Substitutional P on the Si site in Cu2ZnSiTeS3 (Cm) was studied in r2SCAN with HSE06 band edges, where its unpaired electrons (charge +1) equals 0.00, its unpaired electrons (charge 0) equals 1 and its unpaired electrons (charge -1) equals 0.00.
Within r2SCAN with HSE06 band edges, substitutional P on the S site in FeAsS (iron arsenic sulfide) (P21/c) is found to have a unpaired electrons (charge 0) of 1 and a unpaired electrons (charge -1) of 0.00.
A Si-site vacancy in Cu2BeSiTe4 (I-42m) was studied in r2SCAN+rVV10 with HSE06 band edges, where its unpaired electrons (charge -1) equals 1 and its unpaired electrons (charge -2) equals 0.00.
Within r2SCAN with HSE06 band edges, antisite Ge on the Y sublattice in Y3CuGeSe7 (P63) (remark: further charges may be stable) is found to have a unpaired electrons (charge 0) of 1 and a unpaired electrons (charge -1) of 0.00.